First-principles data

r²SCAN predicts that IrPd2Al8 (space group C2/m) has an Ir 5d partial density of states at the Fermi level per eV per Ir atom of 0.18, a Pd 4d partial density of states at the Fermi level per eV per Pd atom of 0.10 and an Al 3p partial density of states at the Fermi level per eV per Al atom of 0.19.
r²SCAN gives Ca2Ni12As7 (space group P-6) a Ca 3d partial density of states at the Fermi level per eV per Ca atom of 0.39, a Ni 3d partial density of states at the Fermi level per eV per Ni atom of 0.83, an As 4s partial density of states at the Fermi level per eV per As atom of 0.030 and an As 4p partial density of states at the Fermi level per eV per As atom of 0.47.
r²SCAN gives InHf4N3 (space group P63/mmc) an In 5s partial density of states at the Fermi level per eV per In atom of 0.028, an In 5p partial density of states at the Fermi level per eV per In atom of 0.097, a Hf 5d partial density of states at the Fermi level per eV per Hf atom of 0.35 and a N 2p partial density of states at the Fermi level per eV per N atom of 0.054.
r²SCAN predicts that Mg2Ni21B6 (space group Fm-3m) has a Ni 3d partial density of states at the Fermi level per eV per Ni atom of 0.69 and a B 2p partial density of states at the Fermi level per eV per B atom of 0.15.
r²SCAN predicts that Ti2P (space group Pnma) has a Ti 3d partial density of states at the Fermi level per eV per Ti atom of 1.07 and a P 3p partial density of states at the Fermi level per eV per P atom of 0.072.
r²SCAN predicts that Ti2CrNi (space group P4/mmm) has a Ti 3d partial density of states at the Fermi level per eV per Ti atom of 0.74, a Cr 3d partial density of states at the Fermi level per eV per Cr atom of 0.86 and a Ni 3d partial density of states at the Fermi level per eV per Ni atom of 0.49.
r²SCAN predicts that Nb4InC2As (space group P-6m2) has a Nb 4d partial density of states at the Fermi level per eV per Nb atom of 0.68, an In 5s partial density of states at the Fermi level per eV per In atom of 0.029, an In 5p partial density of states at the Fermi level per eV per In atom of 0.20, a C 2p partial density of states at the Fermi level per eV per C atom of 0.085, an As 4s partial density of states at the Fermi level per eV per As atom of 0.030 and an As 4p partial density of states at the Fermi level per eV per As atom of 0.12.
r2SCAN+rVV10 predicts that YTe2 (space group C2/m) has an Y 4d partial density of states at the Fermi level per eV per Y atom of 0.080, a Te 5s partial density of states at the Fermi level per eV per Te atom of 0.005 and a Te 5p partial density of states at the Fermi level per eV per Te atom of 0.11.
r²SCAN predicts that Ba2Pd4InGe3 (space group P-4m2) has a Ba 5d partial density of states at the Fermi level per eV per Ba atom of 0.64, a Pd 4d partial density of states at the Fermi level per eV per Pd atom of 0.33, an In 5s partial density of states at the Fermi level per eV per In atom of 0.062, an In 5p partial density of states at the Fermi level per eV per In atom of 0.83, a Ge 4s partial density of states at the Fermi level per eV per Ge atom of 0.053 and a Ge 4p partial density of states at the Fermi level per eV per Ge atom of 0.82.
r²SCAN predicts that Y2AgGe (space group Amm2) has an Y 4d partial density of states at the Fermi level per eV per Y atom of 0.66, an Ag 4d partial density of states at the Fermi level per eV per Ag atom of 0.052, a Ge 4s partial density of states at the Fermi level per eV per Ge atom of 0.007 and a Ge 4p partial density of states at the Fermi level per eV per Ge atom of 0.095.
r²SCAN gives MoFe2Rh5 (space group I4/mmm) a Mo 4d partial density of states at the Fermi level per eV per Mo atom of 0.43, a Fe 3d partial density of states at the Fermi level per eV per Fe atom of 0.63 and a Rh 4d partial density of states at the Fermi level per eV per Rh atom of 0.62.
r²SCAN predicts that Ti4Ta5Nb4 (space group C2/m) has a Ti 3d partial density of states at the Fermi level per eV per Ti atom of 1.54, a Ta 5d partial density of states at the Fermi level per eV per Ta atom of 1.09 and a Nb 4d partial density of states at the Fermi level per eV per Nb atom of 1.02.